Calculated properties

transition-state theory on RPBE with PBEsol's prefactor gives a single Ag atom adsorbed on the Pt(111) surface at a biaxial tensile strain of 3% (remark: not checked against measurements; only a scale, as the barrier is under 3 kT) a k$_{hop}$ per path along the easiest direction (T = 250 °C) of 1.3e+11 s⁻¹ and a k$_{hop}$ per path along the easiest direction (T = 400 °C) of 2.3e+11 s⁻¹.

transition-state theory on r2SCAN+rVV10 gives a single W adatom on two layers of pseudomorphic Ru on Ir(111) (remark: not checked against measurements; the program warned about an electronic state; the added element's arrangement is assumed) a k$_{hop}$ per path along the easiest direction (T = 25 °C) of 120 s⁻¹, a k$_{hop}$ per path along the easiest direction (T = 100 °C) of 14000 s⁻¹, a k$_{hop}$ per path along the easiest direction (T = 250 °C) of 3.1e+06 s⁻¹ and a k$_{hop}$ per path along the easiest direction (T = 400 °C) of 6.4e+07 s⁻¹.